Computed values

With RPBE, we obtain for cubic RuAl (Pm-3m, No. 221) (under a constant hydrostatic pressure of 4 GPa, in tension along [111], other stresses relaxed, stress and strain counted from the hydrostatic state) a tensile Cauchy stress σ at a strain of 1% of 3.05 GPa, a tensile Cauchy stress σ at a strain of 2.5% of 7.06 GPa, a tensile Cauchy stress σ at a strain of 5% of 12.6 GPa, a tensile Cauchy stress σ at a strain of 7.5% of 16.7 GPa, a tensile Cauchy stress σ at a strain of 10% of 19.7 GPa and a tensile Cauchy stress σ at a strain of 12.5% of 21.6 GPa.
Calculations on cubic C (Fd-3m, No. 227) (under a constant hydrostatic tension of 2 GPa, in tension along [111], other stresses relaxed, stress and strain counted from the hydrostatic state) with RPBE yield a tensile Cauchy stress σ at a strain of 1% of 10.9 GPa, a tensile Cauchy stress σ at a strain of 2.5% of 25.8 GPa, a tensile Cauchy stress σ at a strain of 5% of 46.9 GPa, a tensile Cauchy stress σ at a strain of 7.5% of 62.9 GPa, a tensile Cauchy stress σ at a strain of 10% of 73.4 GPa and a tensile Cauchy stress σ at a strain of 12.5% of 77.0 GPa.
With DFT (r2SCAN), we obtain for GaN (P63mc) (wurtzite structure, under a constant hydrostatic tension of 2 GPa, in tension along [2-1-10], other stresses relaxed, stress and strain counted from the hydrostatic state) a tensile Cauchy stress σ at a strain of 1% of 2.91 GPa, a tensile Cauchy stress σ at a strain of 2.5% of 7.10 GPa, a tensile Cauchy stress σ at a strain of 5% of 13.5 GPa, a tensile Cauchy stress σ at a strain of 7.5% of 19.1 GPa, a tensile Cauchy stress σ at a strain of 10% of 24.0 GPa and a tensile Cauchy stress σ at a strain of 12.5% of 28.3 GPa.
Calculations on CoSi2 (Fm-3m) (fluorite-type structure, in tension along [210], other stresses relaxed) with DFT (r2SCAN) (remark: past the first instability in r2SCAN) yield a tensile Cauchy stress σ at a strain of 12.5% of 18.0 GPa, a tensile Cauchy stress σ at a strain of 15% of 20.7 GPa, a tensile Cauchy stress σ at a strain of 17.5% of 22.9 GPa, a tensile Cauchy stress σ at a strain of 20% of 25.4 GPa, a tensile Cauchy stress σ at a strain of 22.5% of 27.9 GPa and a tensile Cauchy stress σ at a strain of 25% of 29.7 GPa.
Calculations on trigonal SiO2 (P3121, No. 152) (α-quartz structure, in uniaxial strain normal to (11-20), lateral lattice held) with DFT (r2SCAN) yield a tensile Cauchy stress σ at a strain of 30% of 43.5 GPa, a tensile Cauchy stress σ at a strain of 30.8% of 43.5 GPa, a tensile Cauchy stress σ at a strain of 31.5% of 41.2 GPa, a tensile Cauchy stress σ at a strain of 32.2% of 37.2 GPa, a tensile Cauchy stress σ at a strain of 33% of 33.0 GPa and a tensile Cauchy stress σ at a strain of 33.8% of 28.9 GPa.
Calculations on cubic Si (Fd-3m, No. 227) (under a constant hydrostatic pressure of 8 GPa, in tension along [111], other stresses relaxed, stress and strain counted from the hydrostatic state) with DFT (PBEsol) yield a tensile Cauchy stress σ at a strain of 22.5% of 25.7 GPa.
Calculations on hexagonal AlN (P63mc, No. 186) (wurtzite structure, under a constant hydrostatic pressure of 8 GPa, in tension along [0001], other stresses relaxed, stress and strain counted from the hydrostatic state) with DFT (PBEsol) yield a tensile Cauchy stress σ at a strain of 1% of 3.23 GPa, a tensile Cauchy stress σ at a strain of 2.5% of 8.38 GPa, a tensile Cauchy stress σ at a strain of 5% of 17.4 GPa, a tensile Cauchy stress σ at a strain of 7.5% of 26.4 GPa, a tensile Cauchy stress σ at a strain of 10% of 34.9 GPa and a tensile Cauchy stress σ at a strain of 12.5% of 42.3 GPa.
With DFT (PBEsol), we obtain for Ir (Fm-3m) (in tension along [100], other stresses relaxed) (remark: past the first instability in r2SCAN) a tensile Cauchy stress σ at a strain of 12.5% of 44.9 GPa, a tensile Cauchy stress σ at a strain of 15% of 48.4 GPa, a tensile Cauchy stress σ at a strain of 17.5% of 50.9 GPa, a tensile Cauchy stress σ at a strain of 20% of 52.2 GPa, a tensile Cauchy stress σ at a strain of 22.5% of 52.8 GPa and a tensile Cauchy stress σ at a strain of 25% of 53.0 GPa.
Calculations on cubic CaF2 (Fm-3m, No. 225) (fluorite-type structure, in tension along [100], other stresses relaxed) with RPBE (remark: past the first instability in r2SCAN) yield a tensile Cauchy stress σ at a strain of 57.5% of 31.3 GPa.
With DFT (r2SCAN), we obtain for cubic Rh (Fm-3m, No. 225) (under a constant hydrostatic tension of 2 GPa, in tension along [111], other stresses relaxed, stress and strain counted from the hydrostatic state) (remark: run without spin, though a magnetic state lies lower at the highest stress) a tensile Cauchy stress σ at a strain of 1% of 4.50 GPa, a tensile Cauchy stress σ at a strain of 2.5% of 10.7 GPa, a tensile Cauchy stress σ at a strain of 5% of 19.3 GPa and a tensile Cauchy stress σ at a strain of 7.5% of 26.0 GPa.
Calculations on monoclinic Ga2O3 (C2/m, No. 12) (β-gallia-type structure, axes b < c < a, β = 104°, in tension along [101], other stresses relaxed) with DFT (PBEsol) yield a tensile Cauchy stress σ at a strain of 15% of 7.75 GPa.
Calculations on rhombohedral LiNbO3 (R3c, No. 161) (LiNbO3-type structure, in tension along [10-11], other stresses relaxed) with DFT (r2SCAN) yield a tensile Cauchy stress σ at a strain of 1% of 1.71 GPa, a tensile Cauchy stress σ at a strain of 2.5% of 4.11 GPa, a tensile Cauchy stress σ at a strain of 5% of 7.62 GPa, a tensile Cauchy stress σ at a strain of 7.5% of 9.98 GPa, a tensile Cauchy stress σ at a strain of 8.1% of 10.2 GPa and a tensile Cauchy stress σ at a strain of 8.8% of 10.3 GPa.
Calculations on cubic RuSi (Pm-3m, No. 221) (in tension along [100], other stresses relaxed) with DFT (PBEsol) (remark: past the first instability in r2SCAN) yield a tensile Cauchy stress σ at a strain of 8.8% of 27.5 GPa, a tensile Cauchy stress σ at a strain of 10% of 27.7 GPa and a tensile Cauchy stress σ at a strain of 12.5% of 26.9 GPa.
With DFT (PBEsol), we obtain for tetragonal MoSi2 (I4/mmm, No. 139) (C11b structure, under a constant hydrostatic pressure of 4 GPa, in tension along [100], other stresses relaxed, stress and strain counted from the hydrostatic state) (remark: past the first instability in r2SCAN) a tensile Cauchy stress σ at a strain of 15% of 38.4 GPa, a tensile Cauchy stress σ at a strain of 16.2% of 37.5 GPa and a tensile Cauchy stress σ at a strain of 17.5% of 35.6 GPa.
With RPBE, we obtain for NiAl (Pm-3m) (in tension along [100], other stresses relaxed) (remark: past the first instability in r2SCAN) a tensile Cauchy stress σ at a strain of 55% of 35.7 GPa, a tensile Cauchy stress σ at a strain of 57.5% of 36.0 GPa, a tensile Cauchy stress σ at a strain of 60% of 35.9 GPa, a tensile Cauchy stress σ at a strain of 62.5% of 35.6 GPa and a tensile Cauchy stress σ at a strain of 65% of 35.1 GPa.
With DFT (PBEsol), we obtain for an ordered alloy with Mg substituting for 1 of 8 Ga atoms in GaAs (F-43m, No. 216) (neutral Ga7MgAs8 cell of symmetry F-43m, in tension along [111], other stresses relaxed) a tensile Cauchy stress σ at a strain of 15% of 10.8 GPa, a tensile Cauchy stress σ at a strain of 15.6% of 10.8 GPa, a tensile Cauchy stress σ at a strain of 15.9% of 10.8 GPa, a tensile Cauchy stress σ at a strain of 16.2% of 10.4 GPa and a tensile Cauchy stress σ at a strain of 17.5% of 7.73 GPa.